{"compound": "AlInS₃", "system": "P-for-S substitution (site 1 of 3) in a sheet, 1 in 24", "method": "LDA", "calculated energy of the lowest unoccupied state relative to the highest occupied state [eV]": 0.512}
{"compound": "Zr5TiZn4", "space_group": "P4/mmm", "system": "(110) surface, 9.2 Å film", "method": "optB88-vdW", "average DOS within approximately ±0.2 eV of the Fermi level [states/eV per atom]": 0.994}
{"compound": "α-cristobalite SiO2", "space_group": "P41212", "system": "(001) surface, 8.8 Å film", "method": "PBEsol", "surface energy [J m-2]": 2.05, "measured": "SiO2 (amorphous): mean surface energy = 0.27 J/m² (surface enthalpy)"}
{"compound": "MgScPt6", "space_group": "P4/mmm", "method": "HSEsol", "calculated band gap [eV]": 0.00}
{"compound": "Ti4TaAl5", "space_group": "P4/mmm", "system": "(110) surface, 7.9 Å film", "method": "HSE06", "remark": "doubtful: it includes the strain energy of another functional's geometry", "surface energy [J m-2]": 1.93}
{"compound": "(010) Cs₂SiH₂F₄ surface", "space_group": "No. 12", "system": "5.9 Å film", "method": "r²SCAN", "calculated band gap [eV]": 4.73}
{"compound": "In₁₂La₃Mg", "space_group": "No. 123", "system": "neutral Mg antisite on the In site (site 2 of 5), 32-atom cell, from the pure elements", "method": "MACE-MPA-0 (machine-learned potential)", "energy of formation [eV]": -0.15}
{"compound": "B₄PAs₂Sb", "space_group": "No. 160", "system": "Si-for-B substitution (next to 4 As), 1 in 16", "method": "BEEF-vdW", "substitution energy E_sub [eV]": 1.80}
{"compound": "(010) CoSc₂As surface", "space_group": "No. 38", "system": "10.7 Å film", "method": "PET-OMat-S (machine-learned potential)", "surface energy [J m-2]": 1.26}
{"compound": "Al₆CoSi₂", "space_group": "No. 189", "system": "Ge-for-Si substitution, 8.33% Ge", "method": "r²SCAN", "cell parameter a [Å]": 6.561, "c [Å]": 3.656, "average bond length at the dopant site (9 nearest neighbors) [Å]": 2.715, "relative change in volume per atom [%]": 0.172}
{"compound": "(010) Bi₄Ga₄CdS surface", "space_group": "No. 160", "system": "8.9 Å film", "method": "r²SCAN", "conduction band minimum below the vacuum level [eV]": 3.77}
{"compound": "SnAgBa", "space_group": "No. 129", "method": "BEEF-vdW", "average DOS within approximately ±0.2 eV of the Fermi level [states/eV per atom]": 0.681}